Computed values

## gaseous Mo(O)Et⁺, singlet, rearranged, cation of: ethyloxomolybdenum
r2SCAN-D4//ωB97X-D3(BJ) results
remark: a ground state's spin is unsure
electronic energy of the triplet relative to the singlet: -0.10 eV

## gaseous Ru(C2H4)(CO), name: carbonyl(ethylene)ruthenium
r2SCAN-D4//ωB97X-D3(BJ) results
remark: a ground state's spin is unsure
electronic energy of the triplet relative to the singlet: 0.19 eV

## gaseous HfCp2Me⁻, singlet, anion of: bis(cyclopentadienyl)(methyl)hafnium
B2GP-PLYP-D3(BJ)//ωB97X-D3(BJ) results
remark: more diffuse functions might bind the anion more
electronic energy of the triplet relative to the singlet: 0.28 eV

## gaseous Ta(O)Me2⁻, singlet, anion of: dimethyloxotantalum
r2SCAN-D4//ωB97X-D3(BJ) results
electronic energy of the triplet relative to the singlet: 0.33 eV

## gaseous MoCp(OH)2⁺, singlet, cation of: (cyclopentadienyl)dihydroxomolybdenum
PBE0-D3(BJ)//ωB97X-D3(BJ) results
remark: a ground state's spin is unsure
electronic energy of the triplet relative to the singlet: -0.01 eV

## gaseous RhI4⁻, singlet, anion of: rhodium tetraiodide
PBE0-D3(BJ)//ωB97X-D3(BJ) results
remark: a ground state's spin is unsure
electronic energy of the triplet relative to the singlet: -0.09 eV

## gaseous Nb(OMe)3, name: trimethoxoniobium
B2GP-PLYP-D3(BJ)//ωB97X-D3(BJ) results
electronic energy of the triplet relative to the singlet: 0.34 eV

## gaseous ReOF4⁻, singlet, anion of: tetrafluorooxorhenium
ωB97M-V//ωB97X-D3(BJ) results
electronic energy of the triplet relative to the singlet: 0.38 eV

## gaseous IrO2(OH), name: hydroxodioxoiridium
ωB97M-V//ωB97X-D3(BJ) results
electronic energy of the triplet relative to the singlet: 0.53 eV

## gaseous PtBr3⁻, singlet, anion of: platinum tribromide
ωB97M-V//ωB97X-D3(BJ) results
electronic energy of the triplet relative to the singlet: 0.37 eV

## gaseous IrOF4⁺, singlet, cation of: tetrafluorooxoiridium
ωB97M-V//ωB97X-D3(BJ) results
electronic energy of the triplet relative to the singlet: 0.57 eV

## gaseous ZrFCl2⁻, singlet, anion of: dichlorofluorozirconium
B2GP-PLYP-D3(BJ)//ωB97X-D3(BJ) results
remark: a ground state's spin is unsure
electronic energy of the triplet relative to the singlet: 0.24 eV

## gaseous MoCp(OMe)2⁺, singlet, cation of: (cyclopentadienyl)dimethoxomolybdenum
ωB97M-V//ωB97X-D3(BJ) results
electronic energy of the triplet relative to the singlet: 0.36 eV

## gaseous Ti(NMe2)2(OH)⁻, singlet, anion of: bis(dimethylamido)(hydroxo)titanium
ωB97M-V//ωB97X-D3(BJ) results
remark: a ground state's spin is unsure; spin-contaminated
electronic energy of the triplet relative to the singlet: 0.01 eV

## gaseous IrCl2Br2⁺, singlet, cation of: dibromodichloroiridium
ωB97M-V//ωB97X-D3(BJ) results
electronic energy of the triplet relative to the singlet: 0.40 eV

## gaseous W(CO)(NO)⁻, singlet, anion of: carbonyl(nitrosyl)tungsten
ωB97M-V//ωB97X-D3(BJ) results
remark: spin-contaminated
electronic energy of the triplet relative to the singlet: 0.45 eV

## gaseous ZrMeCl2⁻, singlet, anion of: dichloro(methyl)zirconium
PBE0-D3(BJ)//ωB97X-D3(BJ) results
remark: a ground state's spin is unsure
electronic energy of the triplet relative to the singlet: 0.01 eV

## gaseous IrO2Br2⁺, singlet, cation of: dibromodioxoiridium
r2SCAN-D4//ωB97X-D3(BJ) results
electronic energy of the triplet relative to the singlet: 0.17 eV

## gaseous Rh(Me-amd), name: (N,N'-dimethylacetamidinato)rhodium
B2GP-PLYP-D3(BJ)//ωB97X-D3(BJ) results
remark: a ground state's spin is unsure; spin-contaminated
electronic energy of the triplet relative to the singlet: 0.06 eV

## gaseous PtF3⁻, singlet, anion of: platinum trifluoride
r2SCAN-D4//ωB97X-D3(BJ) results
electronic energy of the triplet relative to the singlet: 0.27 eV

## gaseous RhCl2(OH), name: dichloro(hydroxo)rhodium
ωB97M-V//ωB97X-D3(BJ) results
remark: a ground state's spin is unsure
electronic energy of the triplet relative to the singlet: 0.12 eV

## gaseous Hf(NEtMe)⁺, singlet, cation of: (ethylmethylamido)hafnium
ωB97M-V//ωB97X-D3(BJ) results
electronic energy of the triplet relative to the singlet: 0.60 eV

## gaseous MoO2(OEt)⁻, singlet, anion of: ethoxodioxomolybdenum
B2GP-PLYP-D3(BJ)//ωB97X-D3(BJ) results
electronic energy of the triplet relative to the singlet: 0.36 eV

## gaseous MoCl3Br2⁺, singlet, cation of: dibromotrichloromolybdenum
ωB97M-V//ωB97X-D3(BJ) results
remark: a ground state's spin is unsure
electronic energy of the triplet relative to the singlet: 0.14 eV